First-principles data

[HSE06 on r²SCAN geometries] amorphous Ga-Zn mixed oxide with a molar Ga-to-Zn ratio of 1:5, Zn atom (bonded to 4 O at 1.90 to 2.07 Å) (the higher in coupling of 2 such), defect-free, quenched sample 3 (remark: such values missed their lab check; a learned potential made the glass): C_Q(⁶⁷Zn) = 27.6 MHz